Formula	Space group	System	Theory	Remark	Computed band gap [eV]	measured
In2TeS	R3m	start: r²SCAN	GW (G0W0@r2SCAN)	-	1.1	-
Sc2AlTe2Br5	C2/m	-	HSE	-	1.4	-
F6SnTh	P3, no. 143	-	HSE	-	5.8	-
Bi2LiNaO4	C2, no. 5	-	HSE	-	2.3	-
Lu2O9Pr4	C2/m, no. 12	-	HSE	4f levels left out	4.9	-
Mg2O6SeTe	Pmn21, no. 31	-	HSE	-	5.0	-
K2PtTe	Cmcm, no. 63	-	HSE	-	0.9	-
CuF	P3121, no. 152	-	r2SCAN+D4	-	0.6	-
HfO2	Pca21, no. 29	-	r²SCAN	-	5.0	HfO2 (amorphous): band gap = 5.7 eV (electron energy loss spectroscopy)
K2NiTe2	Immm	-	HSE	-	1.3	-
Br2I4MoY	C2, no. 5	-	r2SCAN+rVV10	-	1.9	-
BaRbTe3U	C2/m, no. 12	-	GGA-PBE	-	0.1	-
NaMgCl3	R-3	-	r2SCAN0	-	8.0	-
LiPdAl2	Fm-3m	-	GGA-PBE	-	0.0	-
GaIr4NiW2	P4/mmm, no. 123	-	r²SCAN	-	0.0	-
GeScTi	P4/nmm, no. 129	-	GGA-PBE	-	0.0	-
calcite BLuO3	R-3c, no. 167	-	PBE0	-	7.7	-
O8Ti3V	Cmmm, no. 65	-	r²SCAN	-	0.6	-
BeB2O4	P31	-	HSE	-	9.6	-
SrLu2ZnO5	Immm	-	HSE	-	4.3	-
Ba3K2S6	Pmm2, no. 25	-	HSE	-	2.6	-
FeMo2O7	P21/c, no. 14	-	r2SCAN+U	-	1.6	-
CsRh4Si2Zn2	P4/mmm, no. 123	-	r²SCAN	-	0.0	-
CsAuSb	Cmce	-	HSE06 with spin-orbit coupling	-	1.1	-
PtV3	Fm-3m, no. 225	-	GGA-PBE	-	0.0	PtV3 (A15, Pm-3n): band gap = 0 eV (a metal, no gap)
BrIrSe	P63mc, no. 186	-	HSE	-	2.2	-
Y4Co4Ga	C2/m	-	r²SCAN	-	0.0	-
BaFeO2	Fmm2	-	r2SCAN+U	-	1.9	-
Lu3SeSF5	R3m	-	G0W0 with spin-orbit coupling	-	4.1	-
Be2Cl6LiRb	P1, no. 1	-	GGA-PBE	-	5.7	-
AsCl2F	P212121	-	r2SCAN+rVV10	-	4.5	-
AlO4Ru	I41md, no. 109	-	HSE	-	1.5	-